DFT results

With N12, we obtain for a lead-for-aluminum substitution in rhombohedral TiNb2Ru4Al (R-3m) (1 in every 4 substituted) a substitution energy E_sub of 3.06 eV. Calculations on tetragonal Pd4Ni5 (I4/mmm) with DFT (LDA) yield a density of states N(E) averaged over approximately EF ± 0.4 eV of 1.570 states/eV per atom, a spin polarisation in the vicinity of the Fermi level of -51.30 % and a largest local magnetic moment (spin contribution) of 0.724 μB. With DFT-HSE06, we obtain for a (10-10)-oriented surface of rhombohedral RuCoNi2 (R-3m) (t_film = 6.6 Å) (remark: doubtful) a workfunction of 4.30 eV. Calculations on tetragonal U2SbN2 (I4/mmm) with DFT-PBEsol yield a cell parameter a of 3.818 Å and a c of 12.10 Å. In experiments on it, a = 3.894, c = 12.337 Å ((Na,Bi)2O2Cl type). With r²SCAN+rVV10, we obtain for a (001)-oriented surface of tetragonal Ca4Mg (I4/m) (t_film = 10.0 Å) a density of states N(E) averaged over approximately EF ± 0.2 eV of 1.106 states/eV per atom. With vdW-DF-cx, we obtain for monoclinic ordered PtTe0.375Se0.625 (Cm) a density of states N(E) averaged over approximately EF ± 0.4 eV of 0.472 states/eV per atom. Calculations on rhombohedral CBiO3 (R-3m) with rVV10 yield a volume per atom of 13.9 Å³ per atom. With HSEsol, we obtain for a lead-for-potassium substitution in orthorhombic RbKZnGe (Amm2) (1 in every 8 substituted) a largest local magnetic moment (spin contribution) of 0.096 μB. With DFT-PBEsol, we obtain for Li substituting for Ti in A15 Ti3Ir (Pm-3n) (1 in 24) a density of states N(E) averaged over approximately EF ± 0.4 eV of 1.267 states/eV per atom. Calculations on Sn substituting for Hf (next to 2 C and 4 N) in Hf3CN2 (P4/mmm) (1 in 24) with SevenNet-l3i5 (machine-learned potential) yield a substitution energy E_sub of 5.58 eV. Calculations on a lead-for-copper substitution (6-fold site) in rhombohedral CaCu4P2 (R-3m) (1 in every 16 substituted) with BEEF-vdW (remark: doubtful: it includes the strain energy of another functional's geometry) yield a substitution energy E_sub of 2.59 eV. With PET-OMat-S (machine-learned potential), we obtain for hexagonal Ti3Co2Ga3 (P-62m) a ΔEf of -0.48 eV atom⁻¹. Calculations on CaSn2S3 (I4/mmm) with DFT-PBEsol yield a G_Hill of 33.24 GPa, a Hill-averaged Young's modulus of 84.22 GPa, a single-crystal elastic constant C11 of 106.2 GPa, a single-crystal elastic constant C12 of 57.65 GPa, a single-crystal elastic constant C13 of 16.96 GPa and a single-crystal elastic constant C33 of 146.0 GPa. Calculations on a neutral Zn interstitial in Zn4SeTe3 (P3m1) (32-atom cell) with rSCAN (remark: doubtful) yield a total magnetic moment per cell of 0.111 μB and a largest local magnetic moment (spin contribution) of 0.031 μB. Calculations on a germanium-for-indium substitution in a sheet of InSiTe3 (1 in every 6 substituted) with DFT-PBEsol yield a substitution energy E_sub of 0.85 eV. Calculations on BaSr3Se3Te (Pmmm) with DFT-HSE06 (remark: doubtful: it includes the strain energy of another functional's geometry) yield a ΔH_mix relative to Ba4Se3Te (Pmmm) and Sr4Se3Te (Pmmm) of 5.127 meV per atom. Calculations on a lead-for-gallium substitution (site 2 of 2) in monoclinic Ga3AlAs2Sb2 (C2) (1 in every 12 substituted) with DFT-r2SCAN yield a cell parameter a of 13.28 Å, a b of 5.970 Å, a c of 5.961 Å, an average distance from the impurity site to the 4 nearest atoms of 2.839 Å and a ΔV_atom/V_atom of 2.637 %. Calculations on a copper-for-tin substitution in rhombohedral PbSnS2 (R-3m) (1 in every 8 substituted) with DFT-HSE06 yield a substitution energy E_sub of 0.57 eV. With SevenNet-l3i5 (machine-learned potential), we obtain for a (11-20)-oriented surface of rhombohedral ordered Ba2Si0.5Ge0.5 (R-3m) (t_film = 8.3 Å) a surface energy γ of 0.20 J m⁻². With r²SCAN+rVV10, we obtain for monoclinic NiC2N2SeS (Cm) a volume per atom of 16.4 Å³ per atom. Calculations on monoclinic Fe5Co4Ge (C2/m) with WC yield a magnetic moment per atom of 1.91 Bohr magnetons per atom. With r²SCAN+SOC, we obtain for a (100)-oriented surface of tetragonal TiTa2NbC4 (I-4m2) (t_film = 4.4 Å) (remark: doubtful) a density of states N(E) averaged over approximately EF ± 0.2 eV of 0.430 states/eV per atom. With DFT (LDA), we obtain for a (100)-oriented surface of orthorhombic Zr2Al3 (Fdd2) (t_film = 7.2 Å) a density of states N(E) averaged over approximately EF ± 0.2 eV of 0.864 states/eV per atom. Calculations on a neutral vacancy on the iridium sublattice in ullmannite-type IrBiTe (48-atom simulation cell, with respect to the elemental phases) with DFT-PBEsol yield an E_f of 1.82 eV. With DFT-HSE06, we obtain for V substituting for Zr in a sheet of ZrS2 (11.1% V) a total magnetic moment per cell of 1 μB and a largest local magnetic moment (spin contribution) of 1.004 μB. Calculations on triclinic Co5RhNi5 (P1) with DFT-PBEsol yield a volume per atom of 10.8 Å³ per atom. Calculations on rhombohedral CdGaAsS (R3m) with B1WC yield a theoretical bandgap of 1.35 eV. Calculations on a neutral vacancy on the gallium sublattice (site 3 of 6) in monoclinic Ga6Al2P5As3 (Pm) (32-atom simulation cell, with respect to the elemental phases) with DFT-HSE06 (remark: doubtful: it includes the strain energy of another functional's geometry) yield an E_f of 4.29 eV. Calculations on monoclinic Mo2VSe5Te (Cm) with rVV10 yield a ΔEf of -0.52 eV atom⁻¹. With optB88-vdW, we obtain for a tantalum-for-titanium substitution (site 2 of 2) in monoclinic Ti3SnC (C2/m) (1 in every 18 substituted) (remark: doubtful: it includes the strain energy of another functional's geometry) a substitution energy E_sub of 0.94 eV. With DFT-r2SCAN, we obtain for a silicon-for-boron substitution in tetragonal GaBP2 (P-4m2) (dopant: Si, 12.5%) a cell parameter a of 3.529 Å, a c of 5.139 Å, an average distance from the impurity site to the 4 nearest atoms of 2.279 Å and a ΔV_atom/V_atom of 2.295 %. Calculations on an iron-for-bismuth substitution in anti-ThCr2Si2-type La2BiO2 (dopant: Fe, 20%) with DFT-PBEsol (remark: doubtful: two programs disagree under PBEsol) yield a density of states N(E) averaged over approximately EF ± 0.4 eV of 0.310 states/eV per atom and a spin polarisation in the vicinity of the Fermi level of -36.54 %.